Calculated properties

## CsIrTe2 (space group R3m)
r²SCAN+rVV10 results
mean electron mass: 0.36 m_e

## Br₆CdK₄ (space group R3̄c, #167)
r²SCAN+rVV10 results
mean electron mass: 0.46 m_e

## AgCd₂IO₆ (space group R3, #146)
r²SCAN results
mean electron mass: 0.25 m_e

## TlFeO2Br2 (space group Pmm2)
r²SCAN+U+rVV10 results
mean electron mass: 0.51 m_e